Calculated properties

film of cubic CdS(100) on cubic SrZrO3(100), fit 2; r2SCAN+rVV10; work of separation: 1.11 J/m²; shortest distance across: 2.17 Å; interface dipole: 0.225 eV
film of hexagonal NbN(10-10) on cubic ScAs(100); r2SCAN+rVV10; work of separation: 0.926 J/m²; shortest distance across: 1.93 Å; contact potential: 1.34 eV
film of tetragonal SnO2(100) on hexagonal BeO(11-20); r2SCAN+rVV10; work of separation: 0.849 J/m²; shortest distance across: 1.69 Å; interface dipole: 0.364 eV
film of cubic TaN(100) on thortveitite-type In2Si2O7(110); r2SCAN+rVV10 (remark: this method failed a lab check: work of separation); work of separation: 2.41 J/m²
P63/mmc TaS2(0001) on P-3m1 Ta2C(01-11), fit 2; r2SCAN+rVV10; work of separation: 2.12 J/m²; shortest distance across: 2.45 Å; contact potential: 1.56 eV
film of cubic KCl(110) on rhombohedral RbSmSe2(10-14), fit 2; r2SCAN+rVV10; work of separation: 0.368 J/m²; shortest distance across: 2.91 Å; interface dipole: -0.937 eV
Fm-3m NaI(100) on I-42m Cu2HgSiTe4(001); r2SCAN+rVV10; work of separation: 0.334 J/m²; shortest distance across: 2.78 Å; interface dipole: -0.671 eV
film of cubic PbTe(111) on SnSe(100) [Pnma]; r2SCAN+rVV10; work of separation: 0.367 J/m²; shortest distance across: 3.42 Å; interface dipole: 0.213 eV
film of cubic CaS(100) on cubic Si(100); r2SCAN+rVV10; work of separation: 1.11 J/m²; shortest distance across: 2.34 Å; interface dipole: -2.22 eV
P-3m1 HfSe2(0001) on Cmcm Al2TiO5(011); r2SCAN+rVV10; work of separation: 0.317 J/m²; shortest distance across: 2.92 Å; interface dipole: -0.571 eV
film of cubic ThN(111) on hexagonal GaN(0001)A; r2SCAN+rVV10 (remark: this method failed a lab check: work of separation); work of separation: 3.78 J/m²
film of monoclinic SrBi2O4(100) on SiC(110) [F-43m]; r2SCAN+rVV10; work of separation: 1.46 J/m²; shortest distance across: 1.63 Å; interface dipole: -2.21 eV